* Pd$_4$Au$_4$In in I4/mmm, No. 139: r²SCAN cell volume per atom 16.5 Å^3/atom
* K$_2$HoErTe$_4$ in P2/m, No. 10: r2SCAN+rVV10 shifted to the HSE06 gap (remark: 4f levels left out) theoretical onset energy in excess of the band gap E$_g$ 1.01 eV, direct-transition absorption onset at α = 10 × 10⁴ cm⁻¹ 2.99 eV, coefficient of direct absorption for 589 nm light 0.00 per μm, photovoltaic efficiency limit of a 0.5 μm film from direct optical transitions 3.4 %
* Pd$_{13}$Zn$_2$ in P$\bar{1}$, No. 2: r²SCAN electric field gradient V$_{zz}$ at Zn -1.00 ×10²¹ V/m², asymmetry parameter of the electric field gradient at Zn 0.52, absolute value of the nuclear quadrupole coupling constant of zinc 2.95 MHz, highest-frequency Zn NQR line 0.846 MHz
* Sr$_3$YCrO$_6$ in R$\bar{3}$c, No. 167: r2SCAN+U Pugh's ductility index (B/G) 1.67, compressional wave velocity 6.25 km/s, transverse elastic wave velocity v$_t$ 3.60 km/s, average sound velocity 4.00 km/s, Debye temp. 493 K, lower limit of lattice thermal conductivity 1.3 W/(m·K)
* TlCaVF6 in Imma: HSE06 theoretical VBM–CBM gap 3.61 eV
* ZnMo$_2$O$_4$ in Fd$\bar{3}$m, No. 227: r2SCAN+U shear modulus G 42.0 GPa, Young's modulus (Y) 116 GPa, ν 0.39, mass per unit volume 6.34 g cm⁻³, incompressibility K 169 GPa, universal anisotropic index 0.06
* Zr3VS8 in R-3m: r2SCAN+rVV10 cell volume per atom 22.2 Å^3/atom
* Mg2VO2(BO3) in Pbam: r2SCAN+U shifted to the HSE06 gap n$_a$(589 nm) 1.82, refractive index n$_b$ at 589 nm 1.77, index of refraction for c-polarized light (589 nm) 1.98